r²SCAN gives orthorhombic Ag2 Li2 Se4 Si1 in Pban, No. 50 a density of 4.01 g/cm³, an energy above competing phases of 43 meV/atom and a cohesive energy of 3.30 eV/atom.

GGA-PBE predicts that cubic praseodymium dodecaboride (PrB12) in Fm-3m, No. 225 has a density of 4.10 g/cm³, an energy above competing phases of 70 meV/atom and a states at Fermi level of 0.08 per eV per atom.

r²SCAN predicts that LaCoOsB2 in I-4m2 has a density of 9.18 g/cm³, an energy above competing phases of 22 meV/atom, a cohesive energy of 6.29 eV/atom and a states at Fermi level of 0.22 per eV per atom.

r²SCAN+rVV10 predicts that tetragonal Br4 Fr2 Pd1 in P4/mmm, No. 123 has a density of 4.83 g/cm³ and an energy above competing phases of 25 meV/atom.